Crystal & Case & Functional & Remark & Result \\
\hline
α-quartz SiO2(0001) with 9.7 geminal silanols per nm² & surface O atom (bonded to Si, and to Zr of the adsorbate; accepting an H bond from O; 0.3 Å above the adsorbate-free surface's top heavy atom) beside reacted Zr(NEtMe)4 (turned into C12H33N4Zr (with H from the slab, on O)), coverage 0.70 per nm² & HSE06 ΔSCF on r²SCAN+rVV10 geometries & its lab check passed, but had no case like this; other products may be lower & O 1s XPS peak position on a binding-energy scale zeroed at the adsorbate-free surface's vacuum level and calibrated with one measured line 536.07 eV; ΔBE(O 1s) vs. the substrate peak -1.92 eV \\
hydroxylated monoclinic ZrO$_2$($\bar{1}$11) surface (4.5 bridging OH/nm²) & surface O atom (bonded to 3 Zr, and to Hf of the adsorbate; 0.6 Å below the adsorbate-free surface's top heavy atom) beside reacted Hf(NEtMe)4 (turned into C12H33HfN4 (with H from the slab, on O and Zr)), θ = 0.75 nm⁻² & PBEsol ΔSCF on r²SCAN+rVV10 geometries & its lab check passed, but had no case like this; other products may be lower & O 1s XPS peak position on a binding-energy scale zeroed at the adsorbate-free surface's vacuum level and calibrated with one measured line 534.60 eV; ΔBE(O 1s) vs. the substrate peak -0.23 eV \\
clean monoclinic HfO$_2$(001) slab & O atom (in OH; bonded to H, and to 2 Hf of the surface) of reacted H2O (split into OH (on Hf) and H (on O)), θ = 0.95 nm⁻² & r²SCAN ΔSCF on r²SCAN+rVV10 geometries & its lab check passed, but had no case like this; the surface is metastable, as it has a lower form; other products may be lower & O 1s XPS peak position on a binding-energy scale zeroed at the adsorbate-free surface's vacuum level and calibrated with one measured line 537.33 eV; ΔBE(O 1s) vs. the substrate peak 1.29 eV; O 1s initial-state shift vs. the substrate line 0.17 eV; ΔBE_final(O 1s) vs. substrate peak 1.12 eV \\
amorphous InGaZnO4 with 6.9 OH per nm² & surface O atom (bonded to H and Ga, and to Zr of the adsorbate; 0.7 Å below the adsorbate-free surface's top heavy atom) beside intact adsorbed ZrCl4, coverage 0.86 per nm² & PBEsol ΔSCF on r²SCAN+rVV10 geometries & its lab check passed, but had no case like this; one small patch, and a learned potential made the glass; the surface is metastable, as it has a lower form; a bond of the surface opens & O 1s XPS peak position on a binding-energy scale zeroed at the adsorbate-free surface's vacuum level and calibrated with one measured line 536.70 eV; ΔBE(O 1s) vs. the substrate peak 2.05 eV \\
hydroxylated α-Al2O3(0001), with 15.3 bridging OH per nm² & surface O atom (bonded to H and 2 Al, and to Hf of the adsorbate; donating 2 H bonds to O; level with the adsorbate-free surface's top heavy atom; one of 3 alike) beside intact adsorbed HfBr4, coverage 0.73 per nm² & r²SCAN ΔSCF on r²SCAN+rVV10 geometries & its lab check passed, but had no case like this & O 1s XPS peak position on a binding-energy scale zeroed at the adsorbate-free surface's vacuum level and calibrated with one measured line 536.15 eV; ΔBE(O 1s) vs. the substrate peak 1.91 eV; O 1s initial-state shift vs. the substrate line 1.62 eV; ΔBE_final(O 1s) vs. substrate peak 0.29 eV \\
SiO2 on diamond(111) & mean line of the regular O atoms inside the amorphous SiO2 in a stack & PBEsol ΔSCF on HSE06 geometries & one small model of the interface & core-level O 1s binding energy (from the valence band maximum of diamond, calibrated to one measured line) 532.80 eV \\
clean MgO(100) surface & surface O atom (bonded to 5 Mg, and to O of the adsorbate; 0.1 Å below the adsorbate-free surface's top heavy atom) beside adsorbed atomic O, θ = 0.71 nm⁻² & HSE06 ΔSCF on r²SCAN+rVV10 geometries & less sure, as electrons probably drifted into a level that the hole pulls down & O 1s XPS peak position on a binding-energy scale zeroed at the adsorbate-free surface's vacuum level and calibrated with one measured line 536.18 eV; ΔBE(O 1s) vs. the substrate peak 2.48 eV \\
Mo(110) slab with a p(2×1) array of O adatoms in threefold-coordinated hollows (½ monolayer) & O atom (bonded to C) of intact adsorbed CO, θ = 0.89 nm⁻² & r²SCAN ΔSCF on r²SCAN+rVV10 geometries & - & Fermi-referenced O 1s XPS binding energy calibrated to a single measured peak 531.36 eV \\
bare Ir(111) slab & O atom (in OS; bonded to S, and to Ir of the surface) of reacted SOCl2 (split into OS (on Ir) and 2 × Cl (on Ir)), θ = 0.98 nm⁻² & PBEsol ΔSCF on r²SCAN+rVV10 geometries & other products may be lower & Fermi-referenced O 1s XPS binding energy calibrated to a single measured peak 530.31 eV \\
hydroxylated anatase TiO2(001), with 4.7 terminal OH per nm² & surface O atom (bonded to Ti, and to Ti of the adsorbate; accepting an H bond from O; 0.3 Å below the adsorbate-free surface's top heavy atom) beside the adsorbed product of the step O-H* + O-Ti(NMe2)3* → (O)2Ti(NMe2)2* + HNMe2 (earlier: Ti(NMe2)4 binds at O-H and loses NMe2 as HNMe2), coverage 0.78 per nm² & HSE06 ΔSCF on r²SCAN+rVV10 geometries & its lab check passed, but had no case like this; the real surface's full reconstruction is left out; the product may have lower forms & O 1s XPS peak position on a binding-energy scale zeroed at the adsorbate-free surface's vacuum level and calibrated with one measured line 535.90 eV; ΔBE(O 1s) vs. the substrate peak 0.15 eV \\